Computed values

[vdW-DF-cx] CaLa2CoO6 [R-3, No. 148] (remark: doubtful: it includes the strain energy of another functional's geometry): formation energy = -2.83 eV per atom